Simulation summary

Si(001)-(2×1) surface terminated with hydrogen except at the reaction site, band of the C-C stretch of CH bonded to C and Si (one mode per cell) at the reacting site after the step C2H2(g) → C2H2* (at the two atoms of one dimer (bare Si and bare Si)), A_cell = 2.4 nm² by PBEsol (remark: not checked against measurements; the product may have lower forms) → infrared intensity (per cell, field normal to the surface) 0.0 km/mol
(101)-oriented alpha-cristobalite SiO₂ with 4.9 Q3 Si-OH surface sites per nm², band of the Si-O stretch of O bonded to Hf and Si (mixed with the Hf-O stretch of O bonded to Hf and Si; one mode per cell) at the reacting site after the step O-H* + HfBr4 → O-HfBr3* + HBr, A_cell = 1.6 nm² by r2SCAN+rVV10 (remark: not checked against measurements; the product may have lower forms) → infrared intensity (per cell, field normal to the surface) 400 km/mol